r2SCAN-L run on RuAg2Cu3 (space group P3m1), -1.2% biaxial strain in the (0001) plane finished: density of states within about 0.2 eV of the Fermi level = 0.543 states/eV per atom, spin polarisation near the Fermi level = 5.53 %
HLE16 run on Mg3Hg3Se5Te (space group P3m1) finished: hole mass (harmonic mean over directions) = 0.302 m_e
SevenNet-l3i5 (machine-learned potential) run on MgNb₂Pt₉ (space group No. 123) finished: elastic constant C44 = 63.65 GPa, Poisson's ratio (Hill average) = 0.373, longitudinal speed of sound in a polycrystal = 4.099 km/s, transverse speed of sound in a polycrystal = 1.843 km/s, elastic Debye temperature = 245.3 K
DFT-LDA run on MnRu₂PtNi₄ (space group No. 123) (remark: without LO-TO splitting) finished: top optical phonon = 262 cm⁻¹